First-principles data

formula & method & remark & result \\
\hline
Nb on Mo's site beside N on S's site in free-standing monolayer 2H-MoS2 & DFT-HSE06 & not checked against measurements & formation energy when neutral (from bcc Nb, N2 gas, bcc Mo and α-S) 1.53 eV \\
vacancy of W in free-standing monolayer WSe2 (2H) under 2% biaxial compression & rev-vdW-DF2 & not checked against measurements & formation energy when neutral (from bcc W) 5.20 eV; formation energy when neutral (W-rich) 5.20 eV; formation energy when neutral (Se-rich) 3.75 eV \\
N_S in free-standing monolayer 1T-SnS2 & DFT-HSE06 & a lower bound, as the guest's own compounds aren't counted; not checked against measurements & formation energy when neutral (Sn-rich, with N from N2 gas) 2.32 eV; formation energy when neutral (S-rich, with N from N2 gas) 3.00 eV \\
Y on Se's site in free-standing monolayer 2H-MoSe2 & r2SCAN+rVV10 & not checked against measurements & formation energy when neutral (from hcp Y and solid Se) 1.31 eV \\